We ran r²SCAN ΔSCF on r²SCAN+rVV10 geometries on an I atom (bonded to Ti, and to Si of the surface; one of 3 alike) of intact adsorbed TiI4 on clean Si(100)-p(2×2) with buckled dimers (0.85 nm⁻² coverage) (remark: not checked against measurements; at best metastable, as a reacted form is lower) and found that its initial-state part of the I 3d5/2 shift (relative to I bonded to Ti in gaseous titanium tetraiodide) is 0.70 eV.